Calculated properties

Q: What does PBEsol+DMFT give for the chromium palladium telluride Cr2PdTe6 in P-31m (at 4 gigapascals)?
A: The largest paramagnetic-state d-shell local moment at long times is 2.937 μ_B and the highest instantaneous on-site magnetic moment of the d electrons is 3.234 μ_B.

Task: estimate the PBEsol+DMFT result for ordered PbNb0.5Ta0.5O3 in P4/mmm (at 8 gigapascals).
Answer: largest paramagnetic-state d-shell local moment at long times 0.211 μ_B, highest instantaneous on-site magnetic moment of the d electrons 1.512 μ_B and quasiparticle mass enhancement 1.129

Q: What does PBEsol+DMFT give for the calcium lanthanum cobalt arsenide CaLaCo4As4 in P4/mmm?
A: The largest paramagnetic-state d-shell local moment at long times is 0.448 μ_B, the highest instantaneous on-site magnetic moment of the d electrons is 1.432 μ_B and the quasiparticle mass enhancement is 1.749.

Task: estimate the PBEsol+DMFT result for the chromium titanium niobium nitride CrTiNbN3 in I4mm (remark: not the ground state).
Answer: largest paramagnetic-state d-shell local moment at long times 1.820 μ_B and highest instantaneous on-site magnetic moment of the d electrons 2.451 μ_B

Q: What does PBEsol+DMFT give for the mercury chromium oxide HgCr2O4 in I41/amd (-3% biaxial strain in (100), no Poisson relaxation)?
A: The largest paramagnetic-state d-shell local moment at long times is 2.916 μ_B and the highest instantaneous on-site magnetic moment of the d electrons is 3.054 μ_B.

Q: What does PBEsol+DMFT give for Ta3MoN2 in P-3m1 (P-3m1 order with 25% unlike pairs)?
A: The largest paramagnetic-state d-shell local moment at long times is 0.157 μ_B, the highest instantaneous on-site magnetic moment of the d electrons is 1.777 μ_B and the quasiparticle mass enhancement is 1.067.

Task: estimate the PBEsol+DMFT result for ordered Mo0.5W0.5FeAs2 in Pm.
Answer: largest paramagnetic-state d-shell local moment at long times 1.580 μ_B, highest instantaneous on-site magnetic moment of the d electrons 2.205 μ_B and quasiparticle mass enhancement 2.773

Task: estimate the PBEsol+DMFT result for intermetallic MgMnPd6 in I4mm.
Answer: largest paramagnetic-state d-shell local moment at long times 4.157 μ_B and highest instantaneous on-site magnetic moment of the d electrons 4.231 μ_B

Task: estimate the PBEsol+DMFT result for the tantalum cobalt silicide TaCoSi in Pnma.
Answer: largest paramagnetic-state d-shell local moment at long times 0.088 μ_B, highest instantaneous on-site magnetic moment of the d electrons 1.381 μ_B and quasiparticle mass enhancement 1.213

Q: What does PBEsol+DMFT give for the vanadium zinc nitride V3ZnN2 in P63/mmc?
A: The largest paramagnetic-state d-shell local moment at long times is 0.320 μ_B, the highest instantaneous on-site magnetic moment of the d electrons is 1.859 μ_B and the quasiparticle mass enhancement is 1.381.

Task: estimate the PBEsol+DMFT result for TiCr2 in Fd-3m (-1.2% uniaxial strain along [111]).
Answer: largest paramagnetic-state d-shell local moment at long times 0.087 μ_B, highest instantaneous on-site magnetic moment of the d electrons 1.984 μ_B and quasiparticle mass enhancement 1.220

Task: estimate the PBEsol+DMFT result for the vanadium selenide V5Se4 in I4/m (at 12 gigapascals).
Answer: largest paramagnetic-state d-shell local moment at long times 0.245 μ_B, highest instantaneous on-site magnetic moment of the d electrons 1.871 μ_B and quasiparticle mass enhancement 1.320

Task: estimate the PBEsol+DMFT result for LiTiPtGa in F-43m (on the lattice of LiZrPtGa).
Answer: largest paramagnetic-state d-shell local moment at long times 0.000 μ_B and highest instantaneous on-site magnetic moment of the d electrons 1.628 μ_B

Task: estimate the PBEsol+DMFT result for ScCuO3 in R-3c.
Answer: largest paramagnetic-state d-shell local moment at long times 0.145 μ_B, highest instantaneous on-site magnetic moment of the d electrons 0.964 μ_B and quasiparticle mass enhancement 1.382

Task: estimate the PBEsol+DMFT result for intermetallic CrPd2Cu6 in C2/m.
Answer: largest paramagnetic-state d-shell local moment at long times 4.063 μ_B and highest instantaneous on-site magnetic moment of the d electrons 4.185 μ_B

Task: estimate the PBEsol+DMFT result for the titanium gallium carbide Ti3GaC in Pm-3m.
Answer: largest paramagnetic-state d-shell local moment at long times 0.133 μ_B, highest instantaneous on-site magnetic moment of the d electrons 1.598 μ_B and quasiparticle mass enhancement 1.201

Task: estimate the PBEsol+DMFT result for Ti3MnPd4 in P4/mmm (-1.6% biaxial strain in the (001) plane).
Answer: largest paramagnetic-state d-shell local moment at long times 0.222 μ_B, highest instantaneous on-site magnetic moment of the d electrons 1.878 μ_B and quasiparticle mass enhancement 1.173

Task: estimate the PBEsol+DMFT result for intermetallic Fe7Ni3 in C2/m.
Answer: largest paramagnetic-state d-shell local moment at long times 1.611 μ_B, highest instantaneous on-site magnetic moment of the d electrons 2.289 μ_B and quasiparticle mass enhancement 3.427

Task: estimate the PBEsol+DMFT result for LiMnSbO in Pmma (keeping the LiMnAsO lattice).
Answer: largest paramagnetic-state d-shell local moment at long times 3.457 μ_B and highest instantaneous on-site magnetic moment of the d electrons 3.655 μ_B

Task: estimate the PBEsol+DMFT result for the dysprosium iron boride DyFe3B2 in P6/mmm (+2.25% [11-20]/[0001] shear strain).
Answer: largest paramagnetic-state d-shell local moment at long times 0.581 μ_B, highest instantaneous on-site magnetic moment of the d electrons 1.791 μ_B and quasiparticle mass enhancement 1.767

Q: What does PBEsol+DMFT give for intermetallic CoAgNi6 in P2/m?
A: The largest paramagnetic-state d-shell local moment at long times is 1.416 μ_B, the highest instantaneous on-site magnetic moment of the d electrons is 1.788 μ_B and the quasiparticle mass enhancement is 2.875.

Q: What does PBEsol+DMFT give for rock salt VN in Fm-3m (at 8 gigapascals)?
A: The largest paramagnetic-state d-shell local moment at long times is 0.369 μ_B, the highest instantaneous on-site magnetic moment of the d electrons is 1.763 μ_B and the quasiparticle mass enhancement is 1.514.

Q: What does PBEsol+DMFT give for the copper molybdenum chloride Cu2MoCl6 in R-3 (+1.5% biaxial strain in (0001), no Poisson relaxation) (remark: doubtful: differences from other cells or methods may come from unequal k-meshes, smearings or other settings)?
A: The largest paramagnetic-state d-shell local moment at long times is 2.172 μ_B and the highest instantaneous on-site magnetic moment of the d electrons is 2.595 μ_B.

Task: estimate the PBEsol+DMFT result for intermetallic Co6Pt2FeNi in Amm2.
Answer: largest paramagnetic-state d-shell local moment at long times 2.184 μ_B and highest instantaneous on-site magnetic moment of the d electrons 2.587 μ_B